{"compound": "α-quartz SiO2(10-10) with 7.6 vicinal silanols per nm², after replacing 5.3 OH per nm² by F", "system": "reaction OH(surface) + 1/2 F2(g) → F(surface) + 1/2 O2(g) + 1/2 H2(g), 1.31 nm² cell", "method": "r2SCAN+rVV10", "remark": "not checked against measurements", "mean energy change of the reaction on going from zero to this coverage [eV]": -0.56}